{"formula": "o-hafnium oxide", "sg": "Pca2_1", "case": "Ti-on-Hf substitution, total magnetic moment 2 μB for q = +2 and 1 μB for q = +1", "xc": "DD-r²SCAN", "remark": "the same atoms are lower as another defect; such values missed their lab check", "Eem for electron capture at q = +2 (vertical, if radiative) [eV]": 4.63, "Franck-Condon photoionization energy for hole release from charge +2 [eV]": 2.25}